{"formula": "Ag2HgGeS4", "sg": "Pc, #7", "xc": "r2SCAN, without spin-orbit coupling, averaged at 300 K, over all directions", "average effective mass of holes [m0]": 1.23}
{"formula": "LaBiGa2O6", "sg": "Cmc21, #36", "case": "(110) slab", "xc": "DFT-r2SCAN", "surface energy σ [J/m^2]": 0.70}
{"formula": "Cu3BS3", "sg": "Pnma, #62", "case": "P substitutional on S (P_S)", "xc": "r2SCAN+rVV10, against HSE06's band edges", "EA − EV [eV]": 0.08, "deepest defect level measured from the nearest band edge [eV]": 0.08}
{"formula": "HgCd5Te6", "sg": "P31m, #157", "case": "(2-1-13) slab", "xc": "r2SCAN+rVV10", "surface energy σ [J/m^2]": 0.44}
{"formula": "Cu2CdGeO4", "sg": "P2/c, #13", "xc": "DFT-r2SCAN", "formation energy from the elements [eV per atom]": -1.18}
{"formula": "Ti13Nb4O4N15", "sg": "P-3m1, #164", "case": "(0001) slab", "xc": "DFT-r2SCAN", "surface energy σ [J/m^2]": 0.04}
{"formula": "RaMgF4", "sg": "Cmcm", "case": "(100) surface", "xc": "r2SCAN+rVV10", "surface energy σ [J/m^2]": 0.65}
{"formula": "Rh2HfIn", "sg": "I4/mmm, #139", "xc": "DFT-r2SCAN", "formation energy from the elements [eV per atom]": -0.88}
{"formula": "Ca2CuAlO4", "sg": "P4/mmm, #123", "case": "(101) slab", "xc": "DFT-r2SCAN", "surface energy σ [J/m^2]": 1.11}
{"formula": "PdPtAg", "sg": "P-3m1", "xc": "DFT-r2SCAN", "net spin moment [μB/atom]": 0.00}
{"formula": "pyrite-type GeN2", "xc": "DFT-HSE06", "calculated min. direct gap [eV]": 4.38}
{"formula": "chalcopyrite InAlAs2", "sg": "I-42d", "xc": "an optimally tuned hybrid (PBE-based)", "short-range HFX fraction αSR (tuned) [%]": 27.4, "spread of the WF selected for tuning [Å²]": 3.58}
{"formula": "Ba2Zr7O16", "sg": "P-31c", "xc": "DFT-r2SCAN", "crystallographic density Dx [g/cm3]": 5.89, "energy relative to the most stable decomposition products [meV per atom]": 34, "crystal binding energy relative to isolated atoms [eV per atom]": 7.21}
{"formula": "Cu4AgAu3", "sg": "I4/mmm, #139", "xc": "DFT-r2SCAN", "calculated bandgap [eV]": 0.00}
{"formula": "CsSc2S3", "sg": "P-3m1, #164", "xc": "DFT-PBEsol", "calculated bandgap [eV]": 0.00}
{"formula": "Sr11Pb4Ti10O35", "sg": "I4, #79", "xc": "DFT-r2SCAN", "formation energy from the elements [eV per atom]": -3.10}